First-principles data

Calculations on a pair made of gallium incorporated on the magnesium sublattice and gallium incorporated on the magnesium sublattice in periclase (MgO) (charge -1, spin 1/2, about C2h symmetry, nucleus: Mg with 6 O at 2.01 to 2.12 Å, 4.45 Å from the atom with the most spin, mean of 2 alike) with DD-PBE0 on HSE06 geometries (remark: this charge is never the stable one; the isotropic part lacks core polarization) yield a ²⁵Mg isotropic hyperfine coupling constant of -2.67 MHz and an anisotropic ²⁵Mg hyperfine coupling constant b (A∥ = a + 2b) of -0.25 MHz. With PBEsol on HSE06 geometries, we obtain for a pair made of magnesium incorporated on the hafnium sublattice and titanium incorporated on the hafnium sublattice in ferroelectric orthorhombic HfO2 (charge -1, spin 1/2, about C1 symmetry, nucleus: Mg with 7 O at 2.08 to 2.46 Å, part of the defect, 2.08 Å from the atom with the most spin) (remark: this charge is never the stable one; the electron may be partly the host's own; the isotropic part lacks core polarization) a ²⁵Mg isotropic hyperfine coupling constant of 2.79 MHz and an anisotropic ²⁵Mg hyperfine coupling constant b (A∥ = a + 2b) of -0.17 MHz. Calculations on a pair made of magnesium incorporated on the aluminum sublattice and magnesium incorporated on the aluminum sublattice in theta-Al2O3 (charge 0, spin 1, on the Al site with 6 O at a mean 1.93 Å and the Al site with 6 O at a mean 1.93 Å, about Ci symmetry, nucleus: Mg with 6 O at 1.96 to 2.13 Å, part of the defect, 2.13 Å from the atom with the most spin, mean of 2 alike) with r²SCAN on HSE06 geometries (remark: the isotropic part lacks core polarization) yield a ²⁵Mg isotropic hyperfine coupling constant of 0.99 MHz and an anisotropic ²⁵Mg hyperfine coupling constant b (A∥ = a + 2b) of -0.10 MHz. Calculations on a pair made of magnesium incorporated on the silicon sublattice and magnesium incorporated on the silicon sublattice in 4H-SiC (4H polytype, charge -1, spin 3/2, on the hexagonal site of Si and the quasi-cubic site of Si, about C1 symmetry, nucleus: Mg with 4 C at 2.05 to 2.17 Å, part of the defect, 2.07 Å from the atom with the most spin) with PBEsol on HSE06 geometries (remark: the isotropic part lacks core polarization) yield a ²⁵Mg isotropic hyperfine coupling constant of 1.24 MHz and an anisotropic ²⁵Mg hyperfine coupling constant b (A∥ = a + 2b) of 0.66 MHz. Calculations on Mg on Al's site next to Mg on Al's site in wurtzite AlN (P63mc) (charge -1, spin 1/2, about Cs symmetry, nucleus: Mg with 4 N at 1.99 to 2.14 Å, part of the defect, 2.14 Å from the atom with the most spin) with DFT-HSE06 (remark: the isotropic part lacks core polarization) yield a ²⁵Mg isotropic hyperfine coupling constant of 4.97 MHz and an anisotropic ²⁵Mg hyperfine coupling constant b (A∥ = a + 2b) of -1.78 MHz. Calculations on a pair made of a substitutional germanium atom and a substitutional magnesium atom in diamond (C) (charge +1, spin 1/2, about Cs symmetry, nucleus: Mg with 9 C at 1.83 to 2.12 Å and 1 Ge at 2.25 Å, part of the defect, 1.86 Å from the atom with the most spin) with DFT-HSE06 (remark: the isotropic part lacks core polarization) yield a ²⁵Mg isotropic hyperfine coupling constant of 0.56 MHz and an anisotropic ²⁵Mg hyperfine coupling constant b (A∥ = a + 2b) of -2.74 MHz. With DD-PBE0 on HSE06 geometries, we obtain for a pair made of magnesium incorporated on the boron sublattice and magnesium incorporated on the boron sublattice in cubic BN (charge -1, spin 1/2, about C2v symmetry, nucleus: Mg with 4 N at 1.82 to 1.86 Å, part of the defect, 1.86 Å from the atom with the most spin, mean of 2 alike) (remark: the isotropic part lacks core polarization) a ²⁵Mg isotropic hyperfine coupling constant of 5.82 MHz and an anisotropic ²⁵Mg hyperfine coupling constant b (A∥ = a + 2b) of -2.07 MHz. Calculations on Mg on Si's site next to Ti on Si's site in beta-Si3N4 (P63/m) (charge -1, spin 1/2, about C1 symmetry, nucleus: Mg with 4 N at 1.93 to 2.02 Å, part of the defect, 2.02 Å from the atom with the most spin) with PBEsol on HSE06 geometries (remark: the isotropic part lacks core polarization) yield a ²⁵Mg isotropic hyperfine coupling constant of 2.15 MHz and an anisotropic ²⁵Mg hyperfine coupling constant b (A∥ = a + 2b) of -0.14 MHz.